[DFT-PBE] KNaSe in F4̄3m, #216: a-axis length = 7.351 Å